Simulation summary

At the HSE06 ΔSCF on r2SCAN+rVV10 geometries level, a surface Al atom (bonded to F and 4 O, and to F of the adsorbate; 3.3 Å below the adsorbate-free surface's top heavy atom) beside intact adsorbed BF3 on F/a-Al2O3 at 7.2 F atoms nm⁻² (θ = 0.90 nm⁻²) (remark: its lab check passed, but had no case like this; one small patch, and a learned potential made the glass; the surface is metastable, as it has a lower form; its calibration, in a metal, may not carry over; a bond of the surface opens) shows an Al 2p3/2 core ionization energy (relative to the vacuum level of the surface with no adsorbate, calibrated using one experimental peak) of 81.56 eV.
According to RPBE ΔSCF on r2SCAN+rVV10 geometries, a surface Al atom (bonded to 6 Ni and 4 Al, and to Cl of the adsorbate; 0.1 Å below the adsorbate-free surface's top heavy atom; one of 3 alike) beside reacted WCl6 (split into Cl4W (on Al and Ni) and 2 × Cl (on Al and Ni)) on clean NiAl(110) surface (θ = 1.08 nm⁻²) (remark: its lab check passed, but had no case like this; its calibration, in a metal, may not carry over; other products may be lower) has an Al 2p3/2 BE (vs. EF, one-point calibration to experiment) of 72.91 eV.
At the r2SCAN ΔSCF on r2SCAN+rVV10 geometries level, an Al atom (in AlCl2; bonded to 2 Cl, and to 2 Ru of the surface) of reacted AlCl3 (split into AlCl2 (on Ru) and Cl (on Al and Ru)) on clean RuAl(110) surface (θ = 1.00 nm⁻²) (remark: its lab check passed, but had no case like this; its calibration, in a metal, may not carry over; other products may be lower) shows an Al 2p3/2 BE (vs. EF, one-point calibration to experiment) of 73.34 eV.
At the HSE06 ΔSCF on r2SCAN+rVV10 geometries level, a surface Al atom (bonded to 3 N, and to F of the adsorbate; 0.2 Å below the adsorbate-free surface's top heavy atom; one of 2 alike) beside intact adsorbed SiF4 on clean AlN(10-10) surface (θ = 1.08 nm⁻²) (remark: its lab check passed, but had no case like this; its calibration, in a metal, may not carry over; at best metastable, as a reacted form is lower) shows an Al 2p3/2 core ionization energy (relative to the vacuum level of the surface with no adsorbate, calibrated using one experimental peak) of 78.37 eV.